DFT results

formula; symmetry; theory; mean atomic volume [Å3/atom]
Mn2Al2BaO8; P-3, No. 147; PBEsol; 16